First-principles data

- aqueous reaction CH3C(O)OOH + H15FSi10 (SMILES F[Si]12[SiH2][SiH]3[SiH2][SiH]([SiH2][SiH]([SiH2]3)[SiH2]1)[SiH2]2) → CH3COOH + H15FOSi10 (SMILES F[Si]12O[SiH2][SiH]3[SiH2][SiH]([SiH2][SiH]([SiH2]3)[SiH2]1)[SiH2]2), solutes in molecular (undissociated) form, 1 M in pure water, implicit solvation only: PBE0-D3(BJ)/SMD//B3LYP-D4 (remark: checked against only a few measurements) Gibbs energy of reaction at 25 °C -474.5 kJ/mol
- gas-phase ion-pair formation e⁻ + Ti(MeCp)I3 → Ti(MeCp)I2⁺ + I⁻ + e⁻: r2SCAN-D4//ωB97X-D3(BJ) (remark: not checked against measurements) thermochemical threshold energy at 0 K 6.61 eV
- β-Si3N4(0001) (6.0 OH/nm², 6.0 NH/nm²), C atom (in C8H25HfN4; bonded to 3 H and N; C-N 1.44 Å; one of 6 alike) of reacted Hf(NMe2)4 (turned into C8H25HfN4 (with H from the slab, on O)), areal coverage of 0.67 per square nanometer: r2SCAN on r2SCAN+rVV10 geometries (remark: the surface is metastable, as it has a lower form; other products may be lower) Bader charge of C (ground state) 0.38 e, Bader charge of C (with the core hole, counting its charge) -0.75 e, adsorbate's gain of Bader electrons with the core hole (which overstates the charge transfer) 0.07, range of the initial-state C 1s shifts over the like atoms (highest less lowest) 0.49 eV
- OH-terminated m-ZrO2(-111) (4.5 bridging OH nm⁻²), surface Zr atom (bonded to 8 O; 1.9 Å below the adsorbate-free surface's top heavy atom) beside reacted B2H6 (rearranged), areal coverage of 0.75 per square nanometer: r2SCAN ΔSCF on r2SCAN+rVV10 geometries (remark: its lab check passed, but had no case like this; other products may be lower; less sure for a transition metal in a compound) core-level Zr 3d5/2 binding-energy shift (relative to the substrate's own line) 0.23 eV, initial-state part of the Zr 3d5/2 shift (relative to the substrate's own line) 0.18 eV, final-state (screening) part of the Zr 3d5/2 shift (relative to the substrate's own line) 0.05 eV
- atomic P on Si-terminated IrSi(011) (axes b < a < c): RPBE//rev-vdW-DF2 (remark: the same calculation in rev-vdW-DF2 missed its lab check) formation energy (against PH3(g) and H2(g)) -0.48 eV
- a-SiCN:H with 39 at.% H (modeled as Si36N22C28H54), reaction Si-H + HBr → Si-Br + H2 of one molecule with one Si-H bond, for the bond with the lowest-lying transition state identified: r2SCAN+rVV10 (remark: barely checked against measurements; the glass is a bond-switching model; probably about 0.2 eV too low, to judge by coupled cluster on molecules) activation barrier (from the molecule's lowest state beside the bond) 0.69 eV
- alpha-ThSi2-type LaGe2 (I41/amd), r2SCAN structure: r2SCAN product ρλ of resistivity and mean free path (constant mean free path, along a) 20.8 ×10⁻¹⁶ Ω m², product ρλ of resistivity and mean free path (constant mean free path, along c) 16.1 ×10⁻¹⁶ Ω m², product ρλ of resistivity and mean free path (constant mean free path, from the conductivity's mean over directions) 19.0 ×10⁻¹⁶ Ω m²
- gas-phase dissociative ionization e⁻ + Bi(OMe) → Bi⁺ + OCH3 + 2 e⁻: B2GP-PLYP-D3(BJ)//ωB97X-D3(BJ) (remark: not checked against measurements; an atom's spin-orbit lowering may be too small) thermochemical threshold energy at 0 K 9.47 eV
- vacant O site near the boundary between non-crystalline HfO2 and non-crystalline In2O3, 0.6 Å into the amorphous In2O3 from interface 1, total charge +1, reaction: H in the O vacancy → the vacancy + H on a nearby anion: HISS (remark: one path at one site in one model; an end point may not be fully relaxed; not checked against measurements) forward barrier 1.40 eV
- MoN (molybdenum mononitride) (Pnma), aluminum dopant on a molybdenum site: RPBE on r2SCAN geometries (remark: not checked against measurements; the perfect host can distort, which makes this less sure) solution energy (against bulk Al and bulk Mo) -0.35 eV
- low quartz (silicon(IV) oxide), iron in an interstitial position, spin state with total moment 3 μB for defect charge +1 and 4 μB for defect charge 0, metastable form of the defect at charge 0: DD-r2SCAN (remark: from an extrapolated curve; such values missed their lab check) relaxation energy (charge 0, from the geometry of charge +1) 1.44 eV, Huang Rhys factor (charge 0, from the geometry of charge +1) 40
- aqueous Si(OSiH3)F2-OSiH3 + HF reaction (Si–O cleavage, SiO2 cluster model), explicit solvation by 3 further H2O, 1 mol dm⁻³ etchant, by an associative mechanism: DLPNO-CCSD(T)/CBS//B3LYP-D4 plus ωB97M-V/SMD solvation (remark: this method missed its lab check; in ωB97M-V/SMD it lies below a neighboring minimum, so is no barrier from that side) Gibbs energy of the second transition state relative to the separated reactants (H transfer, 25 °C) 41.0 kJ/mol